Calculated properties

Task: estimate the LAK on r2SCAN geometries result for an O atom (bonded to 2 In and 2 Zn; 3.26 Å from the defect) at interstitial H (charge +1; as a hydroxyl; nearest metals Zn at 2.5 Å, In at 2.6 Å, Zn at 2.6 Å, In at 2.8 Å and In at 3.0 Å) in amorphous InGaZnO4 of low density (4.75 g/cm³) (remark: such values missed their lab check; a learned potential made the glass).
Answer: ¹⁷O NMR quadrupolar coupling parameter C_Q -1.19 MHz